Computed values

With r2SCAN meta-GGA, we obtain for neutral antisite tungsten on the niobium sublattice (WNb) in NbW2Mo5 (space group I4/mmm) (cell size N_atoms = 32) an average outward breathing displacement of the defect's nearest neighbours of -0.017 Å and a largest host-atom relaxation distance of 0.017 Å. With r2SCAN meta-GGA, we obtain for a neutral antimony vacancy defect (VSb) (site 1 of 3) in Ba2PdCu3Sb4 (space group P-4m2) (cell size N_atoms = 30) an average outward breathing displacement of the defect's nearest neighbours of 0.153 Å and a largest host-atom relaxation distance of 0.167 Å. Calculations on a neutral tin vacancy defect (VSn) (site 3 of 5) in ordered Si0.5Sn0.5 (space group Imm2) (cell size N_atoms = 30) with r2SCAN meta-GGA (remark: doubtful: a label or description may not fit the structure that was computed) yield an average outward breathing displacement of the defect's nearest neighbours of -0.632 Å and a largest host-atom relaxation distance of 2.213 Å. With r2SCAN meta-GGA, we obtain for neutral antisite tin on the gallium sublattice (SnGa) in ZnGaSnSb3 (space group Imm2) (cell size N_atoms = 30) an average outward breathing displacement of the defect's nearest neighbours of 0.163 Å and a largest host-atom relaxation distance of 0.170 Å. Calculations on a neutral zirconium vacancy defect (VZr) in ZrBr2I2 (space group C2/c) (cell size N_atoms = 30) with rVV10 (remark: doubtful: the result may have an error that comes from the set-up or the analysis) yield an average outward breathing displacement of the defect's nearest neighbours of -0.844 Å. Calculations on neutral antisite tungsten on the iridium sublattice (WIr) (next to 12 Ir) in WIr7 (space group Fm-3m) (cell size N_atoms = 32) with r2SCAN meta-GGA yield an average outward breathing displacement of the defect's nearest neighbours of -0.013 Å and a largest host-atom relaxation distance of 0.013 Å. Calculations on a neutral calcium vacancy defect (VCa) (site 2 of 3) in ordered Sr0.25Ca0.75Au (space group P4/mmm) (cell size N_atoms = 32) with r2SCAN meta-GGA yield an average outward breathing displacement of the defect's nearest neighbours of 0.035 Å and a largest host-atom relaxation distance of 0.223 Å. Calculations on a neutral gallium vacancy defect (VGa) (6-fold site) in SrZn3Ga9 (space group P-1) (cell size N_atoms = 26) with r2SCAN meta-GGA yield an average outward breathing displacement of the defect's nearest neighbours of -0.083 Å and a largest host-atom relaxation distance of 0.183 Å.